DFT results

A surface O atom (bonded to 3 Al; 3.8 Å below the adsorbate-free surface's top heavy atom) beside reacted ZnEt2 (split into C2H5Zn (on O) and C2H5 (on Al)) on amorphous Al₂O₃ with a surface OH density of 7.2 nm⁻² (at a coverage of 0.45/nm²) was studied in r2SCAN ΔSCF on r2SCAN+rVV10 geometries (remark: its lab check passed, but had no case like this; one small patch, and a learned potential made the glass; the surface is metastable, as it has a lower form; other products may be lower), where its EB(O 1s) (adsorbate-free surface E_vac = 0, calibrated to one experimental line) equals 535.76 eV, its O 1s binding energy shift relative to the substrate peak equals -0.27 eV, its initial-state part of BE(O 1s) − BE(substrate O 1s) equals -0.28 eV and its core-hole screening contribution to the O 1s BE shift relative to the substrate signal equals 0.01 eV.

Within scalar-relativistic PBE0, an isolated pair of neutral Ti and Ge atoms (lowest electronic state found, relative to the separate atoms) (remark: not checked against measurements) is found to have an energy relative to the separated atoms at R = 2 Å of -0.684 eV and an energy relative to the separated atoms at R = 2.2 Å of -1.692 eV.

Within r2SCAN meta-GGA, Pt substituting for Ir at the (110) antiphase boundary in AlIr (Pm3̄m) (shift vector 1/2[11̄1], laterally offset from the ideal fault structure) (remark: not checked against measurements) is found to have an E_seg at the site nearest the fault plane, negative for binding of -0.894 eV.

Within r2SCAN+rVV10, the reaction Si-C + HF → Si-F + H-C of one molecule with one Si-C bond in hydrogenated a-SiCN containing 39 atom % H (Si₃₆N₂₂C₂₈H₅₄ supercell) (at one 1.85 Å bond picked as typical, with the attacked Si bonded to 1 H, 1 N and 2 C, and the leaving C to 1 H and 3 Si at angles of 106°, 110° and 116° to the bond, at the transition state) (remark: the glass is a bond-switching model) is found to have an atoms-in-molecules (AIM) charge on the Si undergoing attack of 2.89 e, a q_Bader(leaving C) of -1.96 e, a Bader effective charge of the F atom originating from the molecule of -0.82 e and a q_Bader(transferred H) of 0.38 e.

the Li + Cs system (two neutral atoms in free space) (lowest state found, V(r)/(Z_1Z_2e²/4πε_0r)) was studied in scalar-relativistic r2SCAN (remark: not checked against measurements), where its screening function at an interatomic distance of 2.4 Å equals 0.000892, its screening function at an interatomic distance of 2.6 Å equals 0.000459, its screening function at an interatomic distance of 2.8 Å equals 7.82e-05 and its screening function at an interatomic distance of 3 Å equals -0.000242.

Within r2SCAN+rVV10, antipolar Pbca-HfO₂ with 3.12% of the host cations replaced by lead and 1.56% of the oxygen sites left vacant to compensate (unstressed, disorder represented by a single Hf₃₁PbO₆₃ quasirandom cell) is found to have a cell volume normalized per cation site of 33.07 Å3.

the gas-phase reaction Al(iPr-amd)I2 → Al(CH3)I2 + CH3CH(CH3)NCNCH(CH3)CH3 (iPr-amd: N,N'-diisopropylacetamidinate) was studied in ωB97M-V//PBE0-D3(BJ) (remark: not checked against measurements), where its reaction enthalpy ΔrH at T = 298 K equals 289.2 kJ mol⁻¹.

Within PBEsol on HSE06 geometries, an interstitial silver atom in quartz (SiO₂) (P3₂21) (charge +2, spin 1/2, about C2 symmetry, nucleus: O with 2 Si at 1.57 to 1.63 Å, 4.16 Å from the atom with the most spin, mean of 2 alike) is found to have a ¹⁷O isotropic hyperfine coupling constant of -0.61 MHz, an anisotropic part b of the ¹⁷O hyperfine interaction (A∥ = a_iso + 2b) of -3.04 MHz, a ¹⁷O quadrupolar coupling constant CQ of -4.97 MHz and a N↑ − N↓ in the atom's Voronoi cell of 0.018 electrons.